Computed values

crystal & case & functional & remark & average interatomic distance in the bonds that stretch [angstrom] & axial component of the bond's Cartesian interatomic force constant [eV/Å²] & length of the H···O hydrogen bond [angstrom] \\
\hline
a-SiO$_{2}$ with 4.1 surface OH sites per nm² & band of the O-H stretch of hydrogen-bonded OH bonded to Si (the higher in wavenumber of 2 such; 2 modes per cell) at the reacting site before the step O-H* + (O)2Hf(C5H5)(NMe2)* → (O)3Hf(C5H5)* + HNMe2 (earlier: HfCp(NMe2)3 binds at O-H and loses NMe2 as HNMe2, then the grafted group loses NMe2 as HNMe2 to another O-H), 1.5 nm² per periodic cell & r²SCAN+rVV10 & one small patch, and a learned potential made the glass & 0.971 & 45.0 & 1.98 \\